| formula | space group | system | functional | remark | result |
|---|---|---|---|---|---|
| 4H-carborundum | - | Mo substituting for Si (Mo_Si), 4H polytype, charge 0, spin 1, on the quasi-cubic site of Si, about C3v symmetry, nucleus: Si with 4 C at 1.87 to 1.90 Å, 3.04 Å from the atom with the most spin, mean of 3 alike | DFT-HSE06 | - | atomic spin population (Voronoi partitioning) 0.017 electrons; site-projected net spin of s character (PAW sphere) 0.006 electrons; spin-up minus spin-down p occupation in the atom's PAW sphere 0.007 electrons; atomic d spin population ρ_d (PAW sphere) 0.001 electrons |
| monoclinic hafnium(IV) oxide | P21/c | vacancy-W pair (V_O–W_Hf), charge -2, spin 1, on the O site with 3 Hf at a mean 2.08 Å, about C1 symmetry, nucleus: W with 4 O at 2.06 to 2.18 Å and 2 Hf at 2.75 to 2.77 Å, part of the defect and with the most spin | DD-PBE0 on HSE06 geometries | the ground state is unsure | atomic spin population (Voronoi partitioning) 1.285 electrons |
| diamond cubic elemental silicon | - | Cr-Ga pair (Cr_i–Ga_Si), charge +1, spin 2, about Cs symmetry, nucleus: Si with 4 Si at 2.33 to 2.41 Å and 1 Cr at 2.54 Å, 2.54 Å from the atom with the most spin | DFT-HSE06 | - | atomic spin population (Voronoi partitioning) 0.051 electrons; site-projected net spin of s character (PAW sphere) -0.004 electrons; spin-up minus spin-down p occupation in the atom's PAW sphere 0.004 electrons; atomic d spin population ρ_d (PAW sphere) 0.008 electrons |